Relaxed structures from a DFT study of the reaction Ir(hfac)(CO)2* → Ir(hfac)(CO)* + CO* on Ir(111) precovered with 23.0 B per nm²

They can include metastable forms and reference structures, such as a clean host or a free molecule. Learned potentials proposed many of the starting structures, and made any amorphous part.

A slab (B37Ir150), relaxed in rev-vdW-DF2 with the first 100 atoms held:
187
Lattice="13.643 0 0 -6.8215 11.8152 0 0 0 32.5" pbc="T T F"
Ir 1.364 0.788 6
Ir 4.093 0.788 6
Ir 6.821 0.788 6
Ir 9.55 0.788 6
Ir 12.279 0.788 6
Ir 0 3.151 6
Ir 2.729 3.151 6
Ir 5.457 3.151 6
Ir 8.186 3.151 6
Ir 10.914 3.151 6
Ir -1.364 5.514 6
Ir 1.364 5.514 6
Ir 4.093 5.514 6
Ir 6.822 5.514 6
Ir 9.55 5.514 6
Ir -2.729 7.877 6
Ir 0 7.877 6
Ir 2.729 7.877 6
Ir 5.457 7.877 6
Ir 8.186 7.877 6
Ir -4.093 10.24 6
Ir -1.364 10.24 6
Ir 1.364 10.24 6
Ir 4.093 10.24 6
Ir 6.822 10.24 6
Ir 0 0 8.228
Ir 2.729 0 8.228
Ir 5.457 0 8.228
Ir 8.186 0 8.228
Ir 10.914 0 8.228
Ir -1.364 2.363 8.228
Ir 1.364 2.363 8.228
Ir 4.093 2.363 8.228
Ir 6.822 2.363 8.228
Ir 9.55 2.363 8.228
Ir -2.729 4.726 8.228
Ir 0 4.726 8.228
Ir 2.729 4.726 8.228
Ir 5.457 4.726 8.228
Ir 8.186 4.726 8.228
Ir -4.093 7.089 8.228
Ir -1.364 7.089 8.228
Ir 1.364 7.089 8.228
Ir 4.093 7.089 8.228
Ir 6.821 7.089 8.228
Ir -5.457 9.452 8.228
Ir -2.729 9.452 8.228
Ir 0 9.452 8.228
Ir 2.729 9.452 8.228
Ir 5.457 9.452 8.228
Ir 0 1.575 10.456
Ir 2.729 1.575 10.456
Ir 5.457 1.575 10.456
Ir 8.186 1.575 10.456
Ir 10.914 1.575 10.456
Ir -1.364 3.938 10.456
Ir 1.364 3.938 10.456
Ir 4.093 3.938 10.456
Ir 6.822 3.938 10.456
Ir 9.55 3.938 10.456
Ir -2.729 6.301 10.456
Ir 0 6.301 10.456
Ir 2.729 6.301 10.456
Ir 5.457 6.301 10.456
Ir 8.186 6.301 10.456
Ir -4.093 8.665 10.456
Ir -1.364 8.665 10.456
Ir 1.364 8.665 10.456
Ir 4.093 8.665 10.456
Ir 6.821 8.665 10.456
Ir -5.457 11.027 10.456
Ir -2.729 11.027 10.456
Ir 0 11.027 10.456
Ir 2.729 11.027 10.456
Ir 5.457 11.027 10.456
Ir 1.364 0.788 12.684
Ir 4.093 0.788 12.684
Ir 6.821 0.788 12.684
Ir 9.55 0.788 12.684
Ir 12.279 0.788 12.684
Ir 0 3.151 12.684
Ir 2.729 3.151 12.684
Ir 5.457 3.151 12.684
Ir 8.186 3.151 12.684
Ir 10.914 3.151 12.684
Ir -1.364 5.514 12.684
Ir 1.364 5.514 12.684
Ir 4.093 5.514 12.684
Ir 6.822 5.514 12.684
Ir 9.55 5.514 12.684
Ir -2.729 7.877 12.684
Ir 0 7.877 12.684
Ir 2.729 7.877 12.684
Ir 5.457 7.877 12.684
Ir 8.186 7.877 12.684
Ir -4.093 10.24 12.684
Ir -1.364 10.24 12.684
Ir 1.364 10.24 12.684
Ir 4.093 10.24 12.684
Ir 6.822 10.24 12.684
Ir 0.005 0.01 14.879
Ir 2.732 0.008 14.906
Ir 8.168 0.009 14.926
Ir 10.913 0.013 14.869
Ir -1.36 2.356 14.886
Ir 4.088 2.358 14.893
Ir 6.822 2.352 14.893
Ir 9.551 2.362 14.925
Ir 0.003 4.718 14.888
Ir 2.725 4.715 14.922
Ir 5.457 4.728 14.883
Ir 8.182 4.736 14.915
Ir 10.878 4.71 14.87
Ir -1.368 7.093 14.899
Ir 1.355 7.077 14.88
Ir 4.082 7.108 14.891
Ir 6.83 7.098 14.88
Ir 9.534 7.08 14.876
Ir 8.18 9.43 14.874
Ir -2.717 9.465 14.919
Ir -0.02 9.461 14.943
Ir 2.718 9.46 14.897
Ir 5.446 9.458 14.929
Ir -1.365 11.808 14.884
Ir 1.377 2.368 14.965
Ir -2.683 6.241 17.04
Ir 5.488 1.583 17.055
Ir -1.383 3.932 17.061
Ir 0.011 6.271 17.122
Ir 2.728 6.279 17.145
Ir 5.439 6.346 17.06
Ir 1.348 8.606 17.097
Ir -4.088 8.74 17.105
Ir -5.485 11.024 17.071
Ir 2.771 11.031 17.1
Ir 5.459 11.106 17.143
Ir 10.962 1.574 17.187
Ir 6.836 3.916 17.203
Ir 0.014 1.565 17.323
Ir 4.061 3.913 17.268
Ir 9.54 3.939 17.307
Ir 8.223 6.324 17.316
Ir 6.84 8.707 17.3
Ir -2.727 11.027 17.281
Ir 8.245 1.536 17.361
Ir 2.75 1.554 17.369
Ir 1.37 3.973 17.379
Ir -1.416 8.576 17.393
Ir 4.114 8.714 17.472
Ir 0.024 10.918 17.478
B 5.422 4.765 18.518
B -3.88 7.153 18.457
B 5.499 0.139 18.612
B -0.179 3.124 18.626
B 6.783 7.118 18.6
B 1.318 0.655 18.659
B 0.087 9.145 18.722
B 1.462 11.584 18.743
B 2.699 7.974 18.784
B 5.545 9.731 18.768
B 4.07 10.536 18.83
B 7.106 2.534 18.903
B 10.771 3.028 18.875
B 4.072 6.945 18.889
B 3.929 2.588 19.023
B -2.213 7.063 19.005
B -2.99 8.599 19.034
B -3.748 10.051 18.991
B 7.121 10.096 18.987
B 2.992 0.061 19.14
B 9.983 1.443 19.111
B 8.927 2.789 19.063
B 2.744 3.7 19.102
B 7.992 4.16 19.055
B 7.054 5.482 19.15
B 1.069 7.887 19.25
B 5.625 1.817 19.252
B -1.557 4.02 19.294
B -1.218 5.766 19.346
B 0.451 6.245 19.305
B 5.511 6.23 19.338
B 2.228 6.479 19.311
B -5.209 10.947 19.379
B 2.96 11.605 19.401
B 4.279 0.975 19.59
B 0.013 4.574 19.619
B 1.675 4.89 19.557
